Calculated properties

When Na2Mg2SbAs (Pccm) (2 + 2 superlattice) is calculated with PET-MAD-S 1.6 (machine-learned potential), the isotropic shear modulus μ (Hill approximation) is 17.56 GPa, the Hill-averaged Young's modulus is 44.09 GPa, the Hill-averaged Poisson ratio is 0.256, the polycrystalline longitudinal sound velocity is 4.068 km/s, the transverse acoustic velocity v_T in polycrystalline form is 2.331 km/s and the elastic Debye temperature θ_D is 263.9 K.

We ran PBE+D3(BJ) on a sheet of BiSbSe2Te (two layers, turned 180°, Se over Te) and found that its CBM depth below vacuum is 4.7 eV.

When TaSbNb2C2S2 (Pmn21, orthorhombic) (SL with (m, n) = (2, 2)) is calculated with AM05, the average volume per atom is 14 Å^3/atom.

When CoNiCu (P3m1, trigonal) is calculated with GGA-PBE, the ΔE_f is 0.1 eV atom⁻¹.

We ran PBEsol+U on cubic SrTiO3 (Pm-3m) (remark: doubtful) and found that its directional harmonic mean hole mass ⟨1/m_h*⟩⁻¹ is 1.093 m0.

When ordered LaPtSi0.5Ge0.5 (Imm2, orthorhombic) (SL with (m, n) = (1, 1)) is calculated with r²SCAN, the density of states within about 0.4 eV of the Fermi energy is 0.594 states/eV per atom.

We ran rSCAN on ordered Mo0.5W0.5SSe0.75Te0.25 (Pm, monoclinic) (SL with (m, n) = (1, 1)) and found that its directional harmonic mean hole mass ⟨1/m_h*⟩⁻¹ is 0.858 m0.

When ordered GaAl0.5In0.5NAs (P3m1, trigonal) (SL with (m, n) = (1, 1)) is calculated with PET-OMat-S (machine-learned potential), the ΔE_f is 0.0 eV atom⁻¹.

We ran HSE06@PBE on a sheet of MoTe2 (two layers, turned 180°, Te over a hollow) (remark: doubtful: the step to a band edge, which was taken from another method's bands, may not hold here) and found that its CBM depth below vacuum is 3.5 eV.

When Mg2RbAgF6 (P4/mmm, tetragonal) (SL with (m, n) = (1, 1)) is calculated with DFT-LDA, the directional harmonic mean hole mass ⟨1/m_h*⟩⁻¹ is 3.001 m0.

When Mg2CdAsP (P-4m2, tetragonal) (SL with (m, n) = (4, 4)) is calculated with GGA-PBEsol (remark: doubtful: differences from other cells or methods may come from unequal k-meshes, smearings or other settings), the density of states within about 0.4 eV of the Fermi energy is 0.136 states/eV per atom.

We ran GGA-PBEsol on Ru2SiP (Pmc21, orthorhombic) and found that its mass density is 8.272 g/cm^3, its mean nearest-neighbour distance is 2.382 Å, its unit-cell edge length a is 2.977 Å, its unit-cell parameter b is 6.266 Å, its cell parameter along the c axis is 5.621 Å and its mean interatomic distance between ruthenium and its 6 nearest neighbouring atoms is 2.425 Å.

We ran GGA-PBE on MnFe2Co (P-6m2, hexagonal) (remark: doubtful) and found that its ΔE_f is 0.1 eV atom⁻¹.

We ran PET-MAD-S 1.6 (machine-learned potential) on ordered Al0.5Ga0.5P (P-4m2, tetragonal) (SL with (m, n) = (2, 2)) and found that its average volume per atom is 20 Å^3/atom.

We ran LAK on CoCuAl2 (P21, monoclinic) (remark: doubtful: it includes the strain energy of another functional's geometry) and found that its ΔE_f is -0.2 eV atom⁻¹.

When an isolated sheet of molybdenum diselenide (parallel bilayer, Se-on-Se stacking) is calculated with GGA-PBE, the IP is 5.3 eV.

When an isolated sheet of Sc2SeTe2 is calculated with PBE+D3(BJ), the ΔE_f is -1.3 eV atom⁻¹.

We ran GGA-PBEsol on an isolated sheet of CdSc2Se4 (parallel bilayer, Se-on-Se stacking) and found that its IP is 5.5 eV.

We ran GGA-PBE on SnPbP2 (P2/m, monoclinic) (SL with (m, n) = (1, 1)) and found that its mass density is 5.657 g/cm^3, its mean nearest-neighbour distance is 2.449 Å, its unit-cell edge length a is 7.305 Å, its unit-cell parameter b is 4.226 Å, its cell parameter along the c axis is 7.375 Å and its interaxial angle β in the conventional cell is 90.35 deg.

We ran GGA-PBEsol on MnCrNi2As2 (Pm, monoclinic) (SL with (m, n) = (2, 2)) and found that its mean interatomic distance between manganese and its 9 nearest neighbouring atoms is 2.548 Å and its mean interatomic distance between chromium and its 9 nearest neighbouring atoms is 2.564 Å.

We ran DFT-LDA on Mg3Sn3S4Se2 (P2/m, monoclinic) (SL with (m, n) = (1, 1)) and found that its density of states within about 0.4 eV of the Fermi energy is 0.079 states/eV per atom.

We ran GGA-PBE on TiMoSiGe (P-6m2) (4 + 4 superlattice) and found that its calculated bandgap is 0.0 eV.

When KSnP (P63mc, hexagonal) is calculated with DFT-LDA, the average electron effective mass is 0.13 m0.

We ran DFT-LDA on ordered ZnTe0.25Se0.25S0.5 (Cm, monoclinic) (SL with (m, n) = (1, 1)) and found that its directional harmonic mean hole mass ⟨1/m_h*⟩⁻¹ is 0.293 m0.